- β-Si3N4(0001) (NH2: 6.0/nm², NH: 6.0/nm²), reaction N-AlEt2* + NH3 + NH3 → N-AlEt(NH2)* + C2H6 + NH3 (co-reactant's ligand exchange; following N-H* + AlEt3 → N-AlEt2* + C2H6; the grafted Al is bonded to one N and two NH2 of the surface), periodic cell with a 1.50 nm² cross section: rev-vdW-DF2//r2SCAN+rVV10 (remark: not checked against measurements; includes a rearrangement of the surface; other bonds change too) binding energy of both co-adsorbed molecules before reaction, negative if bound -1.22 eV
- Ni2Si [Pnma], Br bound to the Ni vacancy, most stable inequivalent Ni site, Br coordinated by 9 Ni and 1 Si, one Si moved from its own site onto an Ni site: r²SCAN (remark: rough, from a coarse k-mesh) V_rel 12.4 Å3